DFT results

Crystal	Symmetry	Case	Functional	Remark	Result
boron nitride	F4̄3m, No. 216	beryllium at the boron position, charge -1, no free-carrier scattering, 1e20 defects/cm³, 300 K, relaxation-time approximation	r²SCAN + T-matrix and Boltzmann transport	this method missed its lab check on dopants that give free carriers; the defect's scattering is probably a little low	50% accumulation frequency of the lattice thermal conductivity 9.8 THz; cutoff phonon mean free path for 50% accumulation of κ_lat 290 nm
H interstitial in amorphous InGaZnO₄	-	charge +1, as a hydroxyl whose O is bonded to Zn at 2.06 Å, In at 2.16 Å, In at 2.29 Å, with the next O 2.0 Å from H	r2SCAN meta-GGA	a learned potential made the glass; this method's wavenumbers just missed their lab check	harmonic ν(O-H) 3597 cm-1; O–H distance 0.974 Å; Bader net charge on hydrogen 0.59 e
polar orthorhombic hafnium(IV) oxide	Pca2₁, No. 29	carbon at the oxygen position adjacent to titanium at the hafnium position, in its lowest form at each charge	HSE06 hybrid DFT	the pair may not be bound; the supercell may bias an open shell's anisotropy; its two charges lie on unlike sites or axes; not checked against measurements	Fermi level above EV at which the stable charge state changes between -2 and -3, for a hydrostatic volume change of -1.5% 5.099 eV; Fermi level above EV at which the stable charge state changes between -2 and -3, for a hydrostatic volume change of +1.5% 4.831 eV; CTL (-2/-3) referenced to the valence band edge, -2% in-plane biaxial strain on (001) 5.206 eV; CTL (-2/-3) referenced to the valence band edge, +2% in-plane biaxial strain on (001) 4.761 eV; (-2/-3) charge transition level above the VBM at -1% strain under uniaxial stress along [100] 4.974 eV; (-2/-3) charge transition level above the VBM at +1% strain under uniaxial stress along [100] 4.945 eV
methylated amorphous SiO2 (a model of SiOCH), with 2.8 Si-CH3 and 1.4 OH per nm²	-	reaction OH* + Hacac → acac* + H2O (Hacac = acetylacetone (enol)), 1.45 nm² cell, gas at 10 Pa	transition-state theory on rev-vdW-DF2//r²SCAN+rVV10	this method missed its lab check on sticking probabilities; a higher saddle may lie on the way; a lower path may exist; one patch of a glass that a learned potential made; the slab may have a lower form	log10 of the net rate per site in s⁻¹ at 150 °C, for this reaction in the absence of competing ones -9.2; log10 of the net rate per site in s⁻¹ at 250 °C, for this reaction in the absence of competing ones -7.7; log10 of the net rate per site in s⁻¹ at 350 °C, for this reaction in the absence of competing ones -6.7; log10 of the net rate per site in s⁻¹ at 450 °C, for this reaction in the absence of competing ones -5.9
*AlClI₃ → *AlClI₂ + *I on the Al/Ir-terminated IrAl(110) facet	-	-	harmonic transition-state theory on rev-vdW-DF2	this method missed its lab check on barriers; the saddle has no imaginary mode on a rigid slab; further bonds break past the saddle	log10 of the site-normalized backward rate constant in s⁻¹ at unit coverages, 300 °C 7.0
rutile TiO2	-	(110) film clamped to the lattice of SnO2, space group Ima2, the ideal rutile cell's axes a ≤ b	DFT-LDA	the same calculation in PBEsol on the r2SCAN+rVV10 structure missed its lab check	high-frequency dielectric constant along a 7.02; high-frequency dielectric constant along b 7.02; c-axis electronic dielectric constant 6.90
F_i in a-Ga-Zn-O (Ga:Zn = 5:1)	-	at a site where it rests at charge -1 as a fluoride ion, with F bonded to Ga at 1.87 Å, Fermi level at the conduction band minimum, against ½F2	r2SCAN meta-GGA	a learned potential made the glass; not checked against measurements; one site in one model	defect formation energy, q = -1 -3.50 eV
wurtzite GaN with Sc on 33.3% of the cation sites, with the dopants filling whole columns along c	-	stress-free, Ga32Sc16N48 cell, uniform polarization reversal through the layered hexagonal structure	r2SCAN meta-GGA	-	c-axis spontaneous polarization, half the polarization change on switching 116.4 μC/cm²
gaseous FeI(CO)3	-	name: tricarbonyliodoiron	PBE0-D3(BJ)//ωB97X-D3(BJ)	not checked against measurements; a ground state's spin is unsure; probably a little low, as the bonds to iodine come out too short	E(neutral) − E(anion) with both at the neutral equilibrium geometry 1.44 eV; vertical photodetachment energy of the anion 3.27 eV
Ce-alloyed polar Pca2₁ HfO₂ with Ce on 6.25% of cation sites	-	(001) film at -1% biaxial strain, one quasi-random Hf30Ce2O64 cell	HSE06 on r²SCAN+rVV10 geometries	not checked against measurements	calculated energy gap (counting any defect levels) 4.09 eV
third transition state in the aqueous cleavage of the Si-O bond of Si(OH)3-OGa(OH)2(H2O) (a cluster model of a silicate of Ga) by HF with H3O⁺	-	3 further explicit waters, etchant at 1 mol/L, its parts already together, associative path; at this point: 2 H transfers	B3LYP-D4/C-PCM	-	Si–O(leaving group) distance 1.671 Å; magnitude of the imaginary vibrational frequency 597 cm-1
clean ruthenium (0001) surface	-	reaction Hf(NMe2)4 → Hf(NMe2)3* + NMe2* (Hf(NMe2)4 = tetrakis(dimethylamido)hafnium) at a full inhibitor layer of methoxytrimethylsilane (bound by SiMe3(OMe) → SiC4H11O* + ½ H2; 2.5 per nm²), less one molecule per cell,, 1.57 nm² cell	optB88-vdW//r²SCAN+rVV10	not checked against measurements	ΔE, separated reactants → adsorbed products -0.79 eV
clean CoSi₂(111) with the surface stacking sequence Si/Co/Si	-	F atom (bonded to Si of the surface) of reacted CF (split into C (on Si) and F (on Si)), coverage 0.91 per nm²	RPBE ΔSCF on r²SCAN+rVV10 geometries	not checked against measurements; other products may be lower	F 1s binding energy plus the adsorbate-free surface's work function minus the 1s binding energy of F bonded to H in gaseous HF -4.35 eV
gas-phase DEA reaction Si₂H₅Cl + e⁻ → SiH₃SiHCl⁻ + H	-	parent molecule: chlorodisilane	r²SCAN-D4//ωB97X-D3(BJ)	not checked against measurements	thermochemical threshold Eth(0 K) 1.57 eV
clean molybdenum (110) surface	-	reaction C6H6N* + H2O → aniline + OH* at a full inhibitor layer of aniline (bound by aniline → C6H6N* + ½ H2; 2.6 per nm²), 1.54 nm² cell, gas at 10 Pa	transition-state theory on optB88-vdW//r²SCAN+rVV10	r2SCAN+rVV10 missed its lab check on layers' densities and losses; the loss may only thin the layer	log10 of the net rate per site in s⁻¹ at 150 °C, for this reaction in the absence of competing ones -12.9; log10 of the net rate per site in s⁻¹ at 250 °C, for this reaction in the absence of competing ones -10.2; log10 of the net rate per site in s⁻¹ at 350 °C, for this reaction in the absence of competing ones -8.5; log10 of the net rate per site in s⁻¹ at 450 °C, for this reaction in the absence of competing ones -7.2
P on S's site in free-standing monolayer 1T-PtS2	-	-	HSE06 hybrid DFT	a hybrid suits the metal reservoir poorly; a lower bound, as the guest's own compounds aren't counted; not checked against measurements	neutral-defect formation energy (platinum-rich, P from black phosphorus) 0.41 eV; neutral-defect formation energy (sulfur-rich, P from black phosphorus) 1.12 eV